When rhombohedral MoS2 (carriers: holes) is calculated with a model fitted to full electron-phonon transport (PBEsol, on bands fitted to HSE06's), the p-type PF_max (averaged over directions, model fitted to full electron-phonon matrix elements) is 30 μW/(cm K²).